| Crystal | Space group | Method | Result |
|---|---|---|---|
| Ac2CuUS6 | C2/m | r2SCAN shifted to the HSE06 gap | calculated onset energy in excess of the band gap Eg 0.07 eV; direct-transition absorption onset at α = 10 × 10⁴ cm⁻¹ 1.91 eV; α_direct at λ = 589 nm 36 per μm; limiting efficiency of a 0.5-micrometre-thick solar cell based on the direct absorption spectrum 25.4 % |
| NaScP2S6 | Fdd2 | r2SCAN with spin–orbit coupling | valence-band spin-splitting energy 3 meV; CB spin splitting 0.00 meV |
| K2PuSnBr8 | #10 | r2SCAN+U | convex hull distance ΔE_hull 97 meV per atom; ρ 3.95 g/cm^3 |
| Sb2OSe2 | #12 | r2SCAN+rVV10 | mean atoms-in-molecules (AIM) charge on Sb 1.35 e; mean atoms-in-molecules (AIM) charge on O -1.28 e; mean atoms-in-molecules (AIM) charge on Se -0.71 e |